DFT results

Y$_{5}$Hf$_{3}$N$_{8}$ in No. 166 was studied in r2SCAN, where its misfit strain for the best symmetry-preserving match to ZnO(0001) equals 3.1 %, its minimum matching area on ZnO(0001) within 2% lattice mismatch equals 118 Å², its ε$_{misfit}$ for the best simple lattice match to ZnO(0001) without symmetry breaking equals 3.1 % and its epitaxial strain on ZnO(0001) (best simple match) equals 3.1 %. Within r2SCAN+rVV10 with HSE06 band edges, I-42m Cu2HgGeS4(110) on Pnma Ca2Si(011) is found to have a ΔE$_{v}$ (Cu$_{2}$HgGeS$_{4}$ relative to Ca$_{2}$Si) of -0.700 eV and a ΔE$_{c}$ (Cu$_{2}$HgGeS$_{4}$ relative to Ca$_{2}$Si) of -0.294 eV. Within r2SCAN+rVV10 with HSE06 band edges, Fd-3m YNi2(110) on Fd-3m Ge(110) (remark: this method failed a lab check: a barrier's change between two metals on one substrate) is found to have a Schottky barrier height for electrons of 0.768 eV and a Schottky barrier height for holes of -0.0967 eV. WS$_{2}$(0001) (P6$_{3}$/mmc) on an YCuO$_{2}$(11$\bar{2}$0) (P6$_{3}$/mmc) substrate was studied in r2SCAN+rVV10 with HSE06 band edges, where its ΔE$_{v}$ (WS$_{2}$ relative to YCuO$_{2}$) equals -0.178 eV and its ΔE$_{c}$ (WS$_{2}$ relative to YCuO$_{2}$) equals -2.60 eV. Within r2SCAN+rVV10, Cu$_{2}$O(110) (Pn$\bar{3}$m) deposited on BaSnO$_{3}$(110) (Pm$\bar{3}$m) is found to have an ideal work of separation (W$_{sep}$) of 1.64 J/m^2, a minimum interfacial distance of 1.83 Å and an interface dipole (ID) of -0.488 eV. Within r2SCAN+rVV10 with HSE06 band edges, CdS(10$\bar{1}$0) (P6$_{3}$mc) on a LaSF(001) (P4/nmm) substrate is found to have a ΔE$_{v}$ (CdS relative to LaSF) of 0.670 eV and a ΔE$_{c}$ (CdS relative to LaSF) of 0.508 eV. Within HSE06 + spin-orbit coupling, the Ge/Si interface on Si$_{0.64}$Ge$_{0.36}$(001) is found to have a ΔE$_{c}$ (Si relative to Ge) of -0.616 eV, a ΔE$_{v}$ (Ge relative to Si) of 0.864 eV, a theoretical band gap of Ge of 0.640 eV and a theoretical band gap of Si of 0.887 eV. When the interface of Si with Ge is measured, the conduction band offset is 0.16 eV (in size, electron affinity difference from n-n heterojunction barriers, thermal activation energy) and the valence band offset is 0.17 eV (Ge's edge is the higher, (100) face, pseudomorphic, strained Si on Ge substrate; derived using calculated deformation potentials, core-level photoemission). Within r2SCAN+rVV10, MgS in F-43m is found to have a −ΔE for reaction with Mg(s) of 0.00 eV per Mg atom and a first-stage gravimetric Mg uptake capacity of 0.0 %. 8H-zinc monosulfide was studied in HSE06 with spin-orbit coupling where it matters, averaged at 300 K, over all directions, where its direction-averaged hole mass from HSE06 equals 1.16 mₑ. As measured, ZnS (phase not stated) has a hole mass of 0.59 m_e. the In(101)–CdF$_{2}$(110) interface was studied in r2SCAN+rVV10 with HSE06 band edges, where its Schottky barrier height for electrons equals 0.234 eV. Within an estimate of the branch point (r2SCAN), Mg$_{3}$Se$_{2}$S in No. 36 is found to have an E$_{BP}$ − E$_{VBM}$ of 2.24 eV. monolayer α-In2Se3 (tetrahedral In down) on Ti2CCl2 was studied in r2SCAN+rVV10 with HSE06 band edges (remark: this method failed a lab check: a barrier's change between two contacts, against spectra), where its Schottky barrier height for electrons equals 0.730 eV and its Schottky barrier height for holes equals 0.808 eV. Within r2SCAN+rVV10 with HSE06 band edges, a MoSSe/ZrSe$_{2}$ heterobilayer (remark: this method failed a lab check: barrier for holes) is found to have a ΔE$_{v}$ (ZrSe$_{2}$ relative to MoSSe) of -0.355 eV. Within r2SCAN with HSE06 band edges, Re/InGaAs$_{2}$(001) (remark: this method failed a lab check: a barrier's change between two contacts on one III–V crystal; this method failed a lab check: a barrier's change between two nitrides or other such compounds on Si or Ge) is found to have a Schottky barrier height for electrons of 0.128 eV and a Schottky barrier height for holes of 0.391 eV. BaMg$_{2}$As$_{2}$(0001) (P$\bar{3}$m1) on a GaSb(111)A (F$\bar{4}$3m) substrate was studied in r2SCAN+rVV10 with HSE06 band edges, where its ΔE$_{v}$ (BaMg$_{2}$As$_{2}$ relative to GaSb) equals -0.811 eV and its ΔE$_{c}$ (BaMg$_{2}$As$_{2}$ relative to GaSb) equals 0.148 eV. Tl(0001) (P6$_{3}$/mmc) deposited on Pb(111) (Fm$\bar{3}$m) was studied in r2SCAN+rVV10, where its ideal work of separation (W$_{sep}$) equals 0.992 J/m^2, its minimum interfacial distance equals 3.46 Å and its ΔΦ (Tl relative to Pb) equals -0.0248 eV. Within r2SCAN with HSE06 band edges, Na/AlSb(001) (remark: this method failed a lab check: a barrier's change between two contacts on one III–V crystal; this method failed a lab check: a barrier's change between two nitrides or other such compounds on Si or Ge) is found to have a Schottky barrier height for electrons of 0.874 eV and a Schottky barrier height for holes of 0.697 eV. SrS(100) (Fm$\bar{3}$m) deposited on AlGaN$_{2}$(010) (Pmc2$_{1}$) [wurtzite (10-10)] was studied in r2SCAN+rVV10, where its ideal work of separation (W$_{sep}$) equals 0.766 J/m^2, its minimum interfacial distance equals 2.44 Å and its interface dipole (ID) equals -1.40 eV. Within r2SCAN, Zr$_{3}$N in No. 167 is found to have a density ρ of 6.55 g/cm³, a decomposition energy (negative if stable) of 13 meV atom⁻¹, a cohesive energy of 6.49 eV atom⁻¹ and a N(E$_{F}$) of 0.78 per eV per atom. Within r2SCAN+rVV10 with HSE06 band edges, the Bi$_{2}$Ir$_{2}$O$_{7}$(110) (Fd$\bar{3}$m)/AlInAs$_{2}$(100) (P$\bar{4}$m2) [zincblende (110)] contact (remark: this method failed a lab check: a barrier's change between two metals on one substrate) is found to have a Schottky barrier height for electrons of 0.963 eV and a Schottky barrier height for holes of 0.435 eV. Within r2SCAN with HSE06 band edges, Y/AlGaAs$_{2}$(110) (remark: this method failed a lab check: a barrier's change between two contacts on one III–V crystal; this method failed a lab check: a barrier's change between two nitrides or other such compounds on Si or Ge) is found to have a Schottky barrier height for electrons of 0.584 eV and a Schottky barrier height for holes of 1.15 eV. Within r2SCAN+rVV10 with HSE06 band edges, the Ag(111) (Fm$\bar{3}$m)/Na$_{3}$As(0001) (P6$_{3}$/mmc) contact (remark: this method failed a lab check: a barrier's change between two metals on one substrate) is found to have a Schottky barrier height for electrons of -0.216 eV and a Schottky barrier height for holes of 0.932 eV. the Rh(111)–WO$_{3}$($\bar{1}$01) interface was studied in r2SCAN+rVV10 with HSE06 band edges, where its Schottky barrier height for electrons equals 0.0642 eV. Within r2SCAN+rVV10 with HSE06 band edges, P63/mmc MoSe2(0001) on F-43m CdSe(110), fit 2 is found to have a ΔE$_{v}$ (MoSe$_{2}$ relative to CdSe) of 0.680 eV and a ΔE$_{c}$ (MoSe$_{2}$ relative to CdSe) of 0.691 eV. YZn(111) (Pm$\bar{3}$m) deposited on PbCl$_{2}$(001) (Pnma) was studied in r2SCAN+rVV10 (remark: this method failed a lab check: work of separation), where its ideal work of separation (W$_{sep}$) equals 1.27 J/m^2. Within r2SCAN+rVV10, Bi(01$\bar{1}$2) (R$\bar{3}$m) deposited on ZnPtF$_{6}$(01$\bar{1}$2) (R$\bar{3}$) is found to have a minimum interfacial distance of 2.63 Å and an interface dipole (ID) of -2.57 eV. Within a dielectric-dependent hybrid + spin-orbit coupling, CaHf0.25Sn0.75O3/CaSnO3 on SrTiO3(001) is found to have a ΔE$_{v}$ (CaHf$_{0.25}$Sn$_{0.75}$O$_{3}$ relative to CaSnO$_{3}$) of 0.0986 eV, a theoretical band gap of CaHf$_{0.25}$Sn$_{0.75}$O$_{3}$ of 5.87 eV and a theoretical band gap of CaSnO$_{3}$ of 5.19 eV. F-43m TmNiSb(110) on C2/m CuNbO3(110) was studied in r2SCAN+rVV10, where its ideal work of separation (W$_{sep}$) equals 1.51 J/m^2, its minimum interfacial distance equals 1.89 Å and its interface dipole (ID) equals -1.42 eV. Within r2SCAN+rVV10, CuSe$_{2}$(101) (Pnnm) deposited on CoSi$_{2}$(110) (Fm$\bar{3}$m), coincidence cell 3 is found to have an ideal work of separation (W$_{sep}$) of 1.67 J/m^2, a minimum interfacial distance of 2.28 Å and a ΔΦ (CuSe$_{2}$ relative to CoSi$_{2}$) of 0.266 eV. the PtSn(10$\bar{1}$0) (P6$_{3}$/mmc)/ZnCN$_{2}$(110) (I$\bar{4}$2d) contact was studied in r2SCAN+rVV10 with HSE06 band edges (remark: this method failed a lab check: a barrier's change between two metals on one substrate), where its Schottky barrier height for electrons equals 2.82 eV and its Schottky barrier height for holes equals 2.10 eV. KI(100) (Fm$\bar{3}$m) on an InNbO$_{4}$(11$\bar{1}$) (P2/c) substrate, coincidence cell 2 was studied in r2SCAN+rVV10 with HSE06 band edges, where its ΔE$_{v}$ (KI relative to InNbO$_{4}$) equals 1.42 eV and its ΔE$_{c}$ (KI relative to InNbO$_{4}$) equals 1.26 eV. Within r2SCAN+rVV10, CsH(100) (Fm$\bar{3}$m) deposited on CuGaS$_{2}$(110) (I$\bar{4}$2d) is found to have an ideal work of separation (W$_{sep}$) of 0.497 J/m^2, a minimum interfacial distance of 1.58 Å and an interface dipole (ID) of -1.49 eV.